Simulation summary

Within r2SCAN meta-GGA, anatase TiO2 [I41/amd] is found to have a percent change of axes for 1 percent of volume (a) of 0.17 and a percent change of axes for 1 percent of volume (c) of 0.66.
Ba2P2S6 [P21/c] was studied in r2SCAN+rVV10, where its percent change of axes for 1 percent of volume (a) equals 0.22, its percent change of axes for 1 percent of volume (b) equals 0.75 and its percent change of axes for 1 percent of volume (c) equals 0.06.
Within r2SCAN meta-GGA, SrMnSbF [P4/nmm] is found to have a percent change of axes for 1 percent of volume (a) of 0.27 and a percent change of axes for 1 percent of volume (c) of 0.46.
Ba₂SrIrO₆ [C2/m] was studied in r2SCAN meta-GGA, where its percent change of axes for 1 percent of volume (a) equals 0.32, its percent change of axes for 1 percent of volume (b) equals 0.35 and its percent change of axes for 1 percent of volume (c) equals 0.29.
BaAl₂O₄ [P6₃22] was studied in r2SCAN meta-GGA, where its percent change of axes for 1 percent of volume (a) equals 0.38 and its percent change of axes for 1 percent of volume (c) equals 0.25.
Sr5Sn3 [I4/mcm] was studied in r2SCAN meta-GGA, where its percent change of axes for 1 percent of volume (a) equals 0.27 and its percent change of axes for 1 percent of volume (c) equals 0.47.
SrCu [P6₃/mmc] was studied in r2SCAN+rVV10, where its percent change of axes for 1 percent of volume (a) equals 0.24 and its percent change of axes for 1 percent of volume (c) equals 0.53.
CaCo₂Ga₃ [Cmcm] was studied in r2SCAN meta-GGA, where its percent change of axes for 1 percent of volume (a) equals 0.49, its percent change of axes for 1 percent of volume (b) equals 0.29 and its percent change of axes for 1 percent of volume (c) equals 0.22.
Within r2SCAN meta-GGA, MoAl₅ [P6₃22] is found to have a percent change of axes for 1 percent of volume (a) of 0.35 and a percent change of axes for 1 percent of volume (c) of 0.29.
Within r2SCAN meta-GGA, Ti₃Pd₅ [P4/mmm] is found to have a percent change of axes for 1 percent of volume (a) of 0.34 and a percent change of axes for 1 percent of volume (c) of 0.32.
Within r2SCAN meta-GGA, K₂LiAlH₆ [R-3m] is found to have a percent change of axes for 1 percent of volume (a) of 0.34 and a percent change of axes for 1 percent of volume (c) of 0.33.
NaZn(CO3)(OH) [Pc] was studied in r2SCAN meta-GGA, where its percent change of axes for 1 percent of volume (a) equals 0.35, its percent change of axes for 1 percent of volume (b) equals 0.35 and its percent change of axes for 1 percent of volume (c) equals 0.29.